Simulation summary

We ran HSE06 on monoclinic Sr<sub>2</sub>AgMg in No. 11 and found that its enthalpy of formation is -0.14 eV per atom.
We ran HSE06 on rhombohedral AgZnSeH in No. 166 and found that its theoretical E<sub>gap</sub> is 2.15 eV.
When trigonal BaMgAg<sub>2</sub>As<sub>2</sub>O<sub>8</sub> in No. 147 is calculated with r2SCAN, the conduction-band effective mass is 0.36 mₑ.
When tetragonal CaRhAs in No. 131 is calculated with PBEsol, the enthalpy of formation is -0.24 eV per atom.